{"compound": "ScBi2FeO6", "space_group": "R3", "method": "PET-OMat-S (machine-learned potential)", "volume [Å3/atom]": 13}
{"compound": "AgSbF2Br2", "space_group": "P4mm", "system": "ε_biax = -0.5% in the (001) plane", "method": "LDA", "remark": "doubtful: it relaxed to a cell whose proportions differ from the given one's by over 8%", "density of states within about 0.2 eV of the Fermi energy [states/eV per atom]": 0.096, "strain energy per atom [meV/atom]": 0.238, "⟨σ∥⟩ (tension positive) [GPa]": -0.457}